DFT results

r2SCAN meta-GGA gives SnCdO2 (space group Cm) (Cm order with 33% unlike pairs) (remark: doubtful: it includes the strain energy of another functional's geometry) an energy relative to the Cm ordering with 100% unlike pairs of 103.3 meV/atom.
DFT (PBEsol) gives Ag2CuAl (space group Cm) (Cm order with 50% unlike pairs) (remark: doubtful) an energy relative to the Cm ordering with 100% unlike pairs of 16.52 meV/atom.